Calculated properties

zinc blende ZnS, Ru diffusing interstitially, q = +2 by HSE06 hybrid DFT (remark: If the spin changes on the way, to 2 unpaired electrons, the barrier in r2SCAN in the smaller cell could be as low as 1.80 eV; If the spin changes on the way, to 4 unpaired electrons, the barrier in r2SCAN could be as low as 1.71 eV; If the spin changes on the way, to 4 unpaired electrons, the barrier in HSE06 could be as low as 1.87 eV; this method missed its lab check) => migration barrier in all three dimensions 2.46 eV
ZnSe, Al migration by the vacancy mechanism, zinc-blende, on Zn's site, paired with a vacancy of Zn, charge -1 by RPA+ on r2SCAN's orbitals (remark: this method missed its lab check) => migration barrier in all three dimensions 1.52 eV